{"formula": "SmAg2Si2", "sg": "I4/mmm", "case": "(112) surface", "xc": "r2SCAN", "adsorption energy of H2O by r2SCAN [eV]": -0.92, "adsorption energy of NH3 by r2SCAN [eV]": -1.09, "adsorption energy of H2O less that of NH3 by r2SCAN [eV]": 0.165}